Calculated properties

P42/mnm SnO2(100) on P42/mnm ZnF2(100), fit 2 was studied in r2SCAN+rVV10 with HSE06 band edges, where its VBM of the film relative to the substrate equals 1.23 eV and its CBM of the film relative to the substrate equals -2.07 eV.
the BaSnF₆(011̄2)/cubic ZrO₂(110) heterojunction was studied in r2SCAN+rVV10 with HSE06 band edges, where its VBM of the film relative to the substrate equals -3.65 eV and its CBM of the film relative to the substrate equals -0.898 eV.